one Co adatom at the triangular-microfaceted B step of the Rh(111) surface was studied in transition-state theory on PBEsol (remark: the same calculation in r2SCAN+rVV10 missed its lab check on barriers), where its rate per path of hopping on the terrace (25 °C) equals 3.7e+08 s⁻¹, its rate per path of hopping on the terrace (100 °C) equals 2.2e+09 s⁻¹, its rate per path of hopping on the terrace (250 °C) equals 1.8e+10 s⁻¹ and its rate per path of hopping on the terrace (400 °C) equals 5.6e+10 s⁻¹. a single Ir adatom at an A-type step on Ir(111) with Sn in every other edge site was studied in transition-state theory on PBEsol with r²SCAN+rVV10's prefactor (remark: the same calculation in r2SCAN+rVV10 missed its lab check on barriers; the adatom is metastable, as it's lower once it enters or rearranges the surface; the added element's arrangement is assumed), where its rate per path of hopping on the terrace (25 °C) equals 740000 s⁻¹, its rate per path of hopping on the terrace (100 °C) equals 1.5e+07 s⁻¹, its rate per path of hopping on the terrace (250 °C) equals 4.6e+08 s⁻¹ and its rate per path of hopping on the terrace (400 °C) equals 3.1e+09 s⁻¹. Within transition-state theory on r²SCAN+rVV10, a single Al adatom at a B step (with a triangular microfacet) of Al(111) (remark: this method missed its lab check on barriers) is found to have a rate per path of hopping on the terrace (25 °C) of 7.6e+10 s⁻¹ and a rate per path of hopping on the terrace (100 °C) of 1.7e+11 s⁻¹. Within transition-state theory on PBEsol, a lone Ru adatom at a B step of Ru(0001) whose edge carries Mg in every third site, the step having a triangular microfacet (remark: the same calculation in r2SCAN+rVV10 missed its lab check on barriers; the adatom is metastable, as it's lower once it enters or rearranges the surface; functionals disagree on its spin; the added element's arrangement is assumed) is found to have a rate per path of hopping on the terrace (25 °C) of 0.14 s⁻¹, a rate per path of hopping on the terrace (100 °C) of 67 s⁻¹, a rate per path of hopping on the terrace (250 °C) of 78000 s⁻¹ and a rate per path of hopping on the terrace (400 °C) of 3.9e+06 s⁻¹. an isolated Ir adatom at a close-packed step edge of Cu(100) was studied in transition-state theory on RPBE with r²SCAN+rVV10's prefactor (remark: the same calculation in r2SCAN+rVV10 missed its lab check on barriers; the adatom is metastable, as it's lower once it enters or rearranges the surface), where its rate per path of hopping on the terrace (25 °C) equals 6.1e-07 s⁻¹, its rate per path of hopping on the terrace (100 °C) equals 0.0035 s⁻¹, its rate per path of hopping on the terrace (250 °C) equals 66 s⁻¹ and its rate per path of hopping on the terrace (400 °C) equals 16000 s⁻¹. a single Ru adatom at an A step (with a square microfacet) of Co(0001) was studied in transition-state theory on r²SCAN+rVV10 with RPBE's prefactor (remark: this method missed its lab check on barriers; only a scale, as the barrier is under 3 kT), where its rate per path of hopping on the terrace (25 °C) equals 5.4e+11 s⁻¹, its rate per path of hopping on the terrace (100 °C) equals 6.9e+11 s⁻¹, its rate per path of hopping on the terrace (250 °C) equals 9.3e+11 s⁻¹ and its rate per path of hopping on the terrace (400 °C) equals 1.1e+12 s⁻¹. Within transition-state theory on r²SCAN+rVV10, an isolated Mo adatom at an Ge-alloyed close-packed step edge on Mo(110) (Ge in alternate edge sites) (remark: this method missed its lab check on barriers; the adatom is metastable, as it's lower once it enters or rearranges the surface; the slab's magnetism may be an artefact; the added element's arrangement is assumed) is found to have a rate per path of hopping on the terrace (25 °C) of 80 s⁻¹, a rate per path of hopping on the terrace (100 °C) of 9900 s⁻¹, a rate per path of hopping on the terrace (250 °C) of 2.4e+06 s⁻¹ and a rate per path of hopping on the terrace (400 °C) of 5e+07 s⁻¹. Within transition-state theory on PBEsol, a lone Pt adatom at a B-type step edge on the Pt(111) surface (remark: the same calculation in r2SCAN+rVV10 missed its lab check on barriers) is found to have a rate per path of hopping on the terrace (25 °C) of 3.1e+07 s⁻¹, a rate per path of hopping on the terrace (100 °C) of 2.9e+08 s⁻¹, a rate per path of hopping on the terrace (250 °C) of 3.5e+09 s⁻¹ and a rate per path of hopping on the terrace (400 °C) of 1.4e+10 s⁻¹. Within transition-state theory on r²SCAN+rVV10, one Cu adatom at the triangular-microfaceted B step of the Au(111) surface (remark: this method missed its lab check on barriers) is found to have a rate per path of hopping on the terrace (25 °C) of 4.3e+10 s⁻¹ and a rate per path of hopping on the terrace (100 °C) of 9.8e+10 s⁻¹.